Computed values

## cubic Ga₂Ca₆NF (Fm3̄m)
r²SCAN results
density of states at the Fermi level: 0.66 per eV per atom

## trigonal Ag₃Pt₂Sc₄ (P3̄m1)
r²SCAN results
density of states at the Fermi level: 0.63 per eV per atom

## Y6Ge2Te3S (C2/m)
r2SCAN+rVV10 results
density of states at the Fermi level: 0.32 per eV per atom

## orthorhombic Ga₅Zn₆Ca₃ (Pmmn)
r²SCAN results
density of states at the Fermi level: 0.27 per eV per atom

## rhombohedral Y₈P₃NSe₃ (R3̄m)
r²SCAN results
density of states at the Fermi level: 0.50 per eV per atom

## tetragonal IrCoGe₄ (P4/mmm)
r²SCAN results
density of states at the Fermi level: 0.40 per eV per atom

## orthorhombic InNi₂Tb₂ (Cmmm)
r²SCAN results
density of states at the Fermi level: 0.53 per eV per atom

## tetragonal RhLa₂CaSr (P4/mmm)
r²SCAN results
density of states at the Fermi level: 0.76 per eV per atom

## rhombohedral InPd₈Sr₃ (R3m)
r²SCAN results
density of states at the Fermi level: 0.38 per eV per atom

## tetragonal RuNi₃Ti₈ (P4/mmm)
r²SCAN results
density of states at the Fermi level: 0.74 per eV per atom

## ScHf2Zr8 (P-1)
r²SCAN results
density of states at the Fermi level: 1.11 per eV per atom

## trigonal BiAu₂Pd₃ (P3̄m1)
r²SCAN results
density of states at the Fermi level: 0.40 per eV per atom

## tetragonal Sn₅RhLa (P4/mmm)
r²SCAN results
density of states at the Fermi level: 0.55 per eV per atom

## In3Sn (Fm-3m)
r²SCAN results
density of states at the Fermi level: 0.43 per eV per atom

## ErPdCu4 (F-43m)
r²SCAN results
density of states at the Fermi level: 0.62 per eV per atom

## rhombohedral Al₁₇La₂ (R3̄m)
r²SCAN results
density of states at the Fermi level: 0.49 per eV per atom